DFT results

Formula  Symmetry  Functional  Remark  Highest optical phonon frequency at Γ [cm⁻¹]
ZrBa<sub>4</sub>O<sub>6</sub>  R-3c  r2SCAN meta-GGA  without LO-TO splitting  572